First-principles data

Crystal; Space group; System; Method; Remark; Result
low-density a-InGaZnO4 model with ρ = 4.75 g·cm⁻³; -; "O atom (bonded to 2 In and 1 Zn; to 3 In and 1 Zn without the defect; 3.51 Å from the defect) at an O vacancy (charge 0; the missing O was bonded to 2 In and 1 Zn; nearest metals In at 1.8 Å, Zn at 2.2 Å, In at 2.5 Å, Ga at 3.3 Å and In at 3.6 Å)"; r2SCAN meta-GGA; "not checked against measurements; a learned potential made the glass; includes a lasting rearrangement of the glass; with the core hole its sign may differ"; "ΔEB(O 1s, initial state) with respect to the pristine-film O average -0.42 eV; initial-state O 1s core-level shift (CLS) from the same atom's binding energy in the pristine structure 0.17 eV"
gaseous SiBr(NMe2)⁺; -; doublet, cation of: bromo(dimethylamido)silicon; ωB97X-D3(BJ); -; zero-point energy 2.324 eV
O in place of one Si atom 4.6 Å below the Si/Ti-terminated C54-TiSi2(131) surface; -; axes a < b < c, O relaxes off the site; rev-vdW-DF2; -; "vertical offset of O above the highest atoms of the clean substrate -5.46 Å; off-site relaxation distance of oxygen 1.25 Å; shortest O–Si distance 1.78 Å; shortest O–Ti distance 1.90 Å; atoms-in-molecules (AIM) charge of oxygen -1.41 e; max. host atom displacement 0.17 Å"
the aqueous cleavage of the Si-N bond of Si(NH2)3-NHBH2 (a cluster model of SiBN) by H3PO4; -; 3 further explicit waters, etchant at 1 mol/L, associative path; r2SCAN-D4/SMD//B3LYP-D4; this method missed its lab check; ΔG of the product complex vs. separated reactants (25 °C) -56.7 kJ/mol
clean TiN(100) surface; -; ordered monolayer of the sulfonic acid C12H26O3S (R-SO3H → RSO3* + ½ H2, R = dodecyl); BEEF-vdW on rev-vdW-DF2 geometries; this kind of calculation missed its lab check; molecular areal density of lowest energy per molecule (candidates 3.2, 3.74 and 4.48) 3.20 molecules/nm²
amorphous SiOCN with 11% H (modelled as Si40O40N18C10H14); -; reaction Si-N + HF → Si-F + H-N of one molecule with one Si-N bond, at one 1.75 Å bond picked for a low product, with the attacked Si bonded to 2 O and 2 N, and the leaving N to 3 Si at angles of 125° and 126° to the bond; transition-state theory on r2SCAN+rVV10; "not checked against measurements; the glass is a bond-switching model; no tunnelling or back reaction"; "log₁₀(k0/s⁻¹) at 25 °C, with the zero-point term absorbed into the prefactor k0 12.8; log₁₀ k (k in s⁻¹, from the reactant complex, 400 °C) 5.6; log10 of the reaction rate per bond in s⁻¹ at 400 °C, in equilibrium with the gas at 1 bar 1.8; log₁₀(k0/s⁻¹) at 400 °C, with the zero-point term absorbed into the prefactor k0 12.5; log₁₀ k (k in s⁻¹, from the reactant complex, 900 °C) 8.4; log10 of the reaction rate per bond in s⁻¹ at 900 °C, in equilibrium with the gas at 1 bar 3.3"
H-terminated Ge(001)-(2×1); -; reaction SiH2(g) + H* → SiH3* (insertion in a surface bond) at a surface Ge atom, 2.56 nm² cell; r2SCAN+rVV10; a structure isn't fully relaxed; ΔE_ZPE of the product state, referenced to the separated reactants 0.16 eV
the reaction CH3CH* → CH3C* + H* on Cu(111); -; -; harmonic transition-state theory on r2SCAN+rVV10//rev-vdW-DF2; the same calculation in rev-vdW-DF2 missed its lab check on barriers; "log10 of the forward rate constant in s⁻¹ at 200 °C 6.1; log10 of the forward rate constant in s⁻¹ at 300 °C 7.3; log10 of the forward rate constant in s⁻¹ at 400 °C 8.1; 300 °C reverse rate constant per site at unit coverages, log10(k/s⁻¹) 7.5"
monoclinic hafnium oxide; -; Cr hopping between interstitial positions, path: the lowest for long-range travel along one line, charge +3; r2SCAN meta-GGA; not checked against measurements; diffusion barrier 2.59 eV
formation of MoH(O)(BH2O)Cl2 from MoO2Cl2 and BH3 via gas-phase addition; -; -; CCSD(T)//ωB97X-D3(BJ); "not checked against measurements; its basis overbinds saddles with such heavy atoms, so the barrier is probably too low"; ΔHTS (298 K, singlet, step 2 of 2, vs. separated reactants) -41.5 kJ/mol
dizirconium silicide; I4/mcm, tetragonal; V_Zr–V_Si complex; DFT (PBEsol); "the same calculation in r2SCAN missed its lab check on diffusion in compounds; its lowest form is 2 × Si vacancy plus Si on Zr's site"; effective energy of formation of the defect at 300 °C, stoichiometric crystal 5.55 eV
tetragonal (P42/nmc) Hf0.5Zr0.5O2 with Mn on 9.38% of the cation sites and compensating vacancies on 4.69% of the O sites; -; stress-free, one quasi-random Zr15Hf14Mn3O61 cell; r2SCAN+rVV10; "the tetragonal cell is distorted, and is tetragonal only on average; an electronic state is unsure"; "effective CN of O 3.5; mean bond length at O sites 2.148 Å"
gaseous LaBr3⁺; -; doublet, cation of: lanthanum tribromide; ωB97X-D3(BJ); -; "ω_1 (harmonic, 6 modes in ascending order) 33 cm^-1; ω_2 (harmonic, 6 modes in ascending order) 41 cm^-1; ω_3 (harmonic, 6 modes in ascending order) 145 cm^-1; ω_4 (harmonic, 6 modes in ascending order) 172 cm^-1; ω_5 (harmonic, 6 modes in ascending order) 244 cm^-1; ω_6 (harmonic, 6 modes in ascending order) 283 cm^-1"
amorphous In-Ga-O with In:Ga = 3:1; -; "13 O atoms (those within 4 Å of the defect) at an O vacancy holding one H (charge +1; as H on metal; the missing O was bonded to 3 In and 1 Ga; nearest metals Ga at 1.7 Å, In at 2.2 Å, In at 2.5 Å, Ga at 3.3 Å and In at 3.4 Å)"; r2SCAN meta-GGA; "not checked against measurements; a learned potential made the glass; without the cell's charged background, about 0.2 eV higher per unit of positive charge"; average initial-state O 1s core-level binding energy shift relative to the same atoms in the defect-free structure 0.05 eV
C; Fd-3m; vacancy of C, net spin 0 μB at charge 0 and 1 μB at charge -1, in a metastable form at charge -1; r2SCAN meta-GGA; "the spin is unsure; may be a broken-symmetry spin state; such energies were too low in their lab check"; "Eem^vert (e⁻ capture, initial q = 0) 2.16 eV; E_opt (vertical), electron photoionization to the conduction band from charge -1 2.37 eV; vertical emission energy for radiative hole capture at charge state -1 1.99 eV; vertical photoionization energy for hole emission from charge state 0 2.19 eV"
bare W(110) against amorphous Si3N4 having 4.3 NH2 and 4.3 NH sites per nm²; -; initial uptake of HfCl4 with no inhibitor, precursor at 10 Pa; transition-state theory on optB88-vdW//r2SCAN+rVV10 (no better than guessing on published processes); "r2SCAN+rVV10 missed its lab check on sticking probabilities; first steps on ideal surfaces, not a film's selectivity; one patch of a glass that a learned potential made; the slab has a lower form; this approach missed its lab check on selectivity; uptake on Si3N4 may be too high; uptake on W(110) may be too high"; "log10 uptake rate on W(110) minus log10 uptake rate on Si3N4 at 150 °C 0.0; log10 uptake rate on W(110) minus log10 uptake rate on Si3N4 at 250 °C 0.0; log10 uptake rate on W(110) minus log10 uptake rate on Si3N4 at 350 °C 0.0"
bare Mo(110); -; "surface Mo atom (bonded to 10 Mo, and to Cl of the adsorbate; level with the adsorbate-free surface's top heavy atom; one of 5 alike) beside the adsorbed product of the step MoO2Cl* → MoO2* + Cl* (earlier: MoO2Cl2 dissociates at its bond to Cl), coverage 0.89 per nm²"; r2SCAN ΔSCF on r2SCAN+rVV10 geometries; "its lab check passed, but had no case like this; the product may have lower forms"; "Mo 3d5/2 BE (vs. EF, one-point calibration to experiment) 227.73 eV; Mo 3d5/2 binding energy shift relative to the substrate peak -0.16 eV; Mo 3d5/2 BE shift from the substrate line (initial-state part only) 0.00 eV; screening component of the substrate-referenced molybdenum 3d5/2 binding-energy shift -0.16 eV"
amorphous phase of In-Ga-Zn-O with 3:1:1 cation stoichiometry; -; O atom (neighbours In at 2.09 Å (which has 6 O), In at 2.14 Å (6 O), In at 2.18 Å (6 O), In at 2.48 Å (5 O)), defect-free, quenched sample 4, 1 eV broadening, energy scale calibrated to ZnO's measured peak; r2SCAN with a full core hole; "not checked against measurements; a learned potential made the glass"; "maximum cross-section σ_max of the 1st of 2 O K-edge absorption peaks 0.87 Mb; O K-edge absorption cross section at the 2nd of 2 peaks 0.89 Mb"
bare cubic TaN(100), distorted; -; "F atom (bonded to Ta of the surface; F-surface Ta 1.88 Å) of reacted NF3 (split into N (on Ta) and 3 × F (on Ta)), coverage 0.65 per nm²"; PBEsol ΔSCF on r2SCAN+rVV10 geometries; "its lab check passed, but had no case like this; the thin slab distorts; the surface is metastable, as it has a lower form; the slab is probably too thin, so it may be 0.4 eV off; other products may be lower"; F 1s BE (vs. EF, one-point calibration to experiment) 685.27 eV
tungsten; Im-3m, cubic; in shear on (110) along [001], other stresses relaxed; r2SCAN meta-GGA; -; "ΔV/V0 at shear strain γ = 1.4% 0.0 %; ΔV/V0 at shear strain γ = 3.5% 0.1 %; ΔV/V0 at shear strain γ = 7% 0.2 %; ΔV/V0 at shear strain γ = 10.5% 0.6 %; ΔV/V0 at shear strain γ = 14% 1.0 %; ΔV/V0 at shear strain γ = 17.5% 1.6 %"
amorphous In-Ga-Zn oxide (In:Ga:Zn = 3:2:1); -; "O vacancy (charge +1; the missing O was bonded to 3 In; nearest metals In at 2.1 Å, In at 2.4 Å, In at 3.2 Å, In at 3.3 Å and Ga at 3.5 Å)"; HSE06 hybrid DFT; "not checked against measurements; a learned potential made the glass; it may ionize in a larger cell"; excess energy over the mean of the next higher and next lower charge states (positive means never the ground state) 0.62 eV
gas-phase reaction Si(NMe2)3(NC4H8) → Si(NMe2)3 + NC4H8; -; NC4H8: pyrrolidino; PBE0-D3(BJ); -; "interatomic distance from silicon to the nitrogen atom of the leaving ligand in the reactant 1.714 Å; summed Wiberg-Mayer bond order to the departing ligand 0.81; relaxed force constant of the breaking bond 426 N/m; net Bader charge on the leaving group in the reactant -0.79 e; De to unrelaxed fragments 421 kJ/mol"
B19′ CuZr; -; r2SCAN structure, axes a < b < c; r2SCAN + Boltzmann transport with a constant mean free path; "not checked against measurements; the lattice has imaginary phonons at 295 K in one or more functionals"; "Δρ⊥/ρ0 (orbital, averaged over three axes, Bλ = 100 T·nm) 1.3 %; Δρ⊥/ρ0 (orbital, averaged over three axes, Bλ = 1000 T·nm) 35 %; orbital contribution to the longitudinal magnetoresistance at Bλ = 100 T nm, averaged over x, y and z 0.55 %; orbital contribution to the longitudinal magnetoresistance at Bλ = 1000 T nm, averaged over x, y and z 12 %"
hydroxylated α-cristobalite SiO2(101) with 4.9 single silanols per nm²; -; "reaction O-SiH(NMe2)2* + H2O → O-SiH(NMe2)(OH)* + HNMe2 (co-reactant's ligand exchange; following O-H* + SiH(NMe2)3 → O-SiH(NMe2)2* + HNMe2; the grafted Si is bonded to one O of the surface), 1.63 nm² cell"; r2SCAN+rVV10; -; "R(Si-O) in the transition-state geometry, new bond 2.09 Å; R(H-O) in the transition-state geometry, new bond 1.59 Å; R(H-N) in the transition-state geometry, new bond 1.17 Å; TS bond length of the shorter of the two O–H bonds that are cleaved 1.01 Å; TS bond length of the longer of the two O–H bonds that are cleaved 1.32 Å; d(Si–N) at the TS (bond cleaved) 1.85 Å"